First-principles data

rutile GeO2
functional: PBEsol
min. optical phonon freq. at Γ (imag. as negative): 150.8 cm⁻¹

ordered Sc0.75Al0.25N (P-43m), +1.5% [110] uniaxial strain, lateral dimensions fixed
functional: SevenNet-0+D3(BJ) (machine-learned potential)
min. optical phonon freq. at Γ (imag. as negative): 212.5 cm⁻¹

MgZnTe2O8 (P2)
functional: PET-OMat-S (machine-learned potential)
min. optical phonon freq. at Γ (imag. as negative): 121.5 cm⁻¹

ordered AlSe0.5S0.5 (P-6m2)
functional: PBE+D3
min. optical phonon freq. at Γ (imag. as negative): 23.26 cm⁻¹

TlNaCl2 (R-3m)
functional: PBE
min. optical phonon freq. at Γ (imag. as negative): 52.55 cm⁻¹

greenockite (CdS), +4.5% [11-20]/[0001] shear strain
functional: Stillinger-Weber (force field)
min. optical phonon freq. at Γ (imag. as negative): 95.72 cm⁻¹

h-BN (P63/mmc), +0.8% uniaxial strain parallel to [11-20]
functional: LDA
min. optical phonon freq. at Γ (imag. as negative): 52.25 cm⁻¹

Pb2HfRuO6 (C2/m)
functional: MACE-MPA-0 (machine-learned potential)
min. optical phonon freq. at Γ (imag. as negative): 36.97 cm⁻¹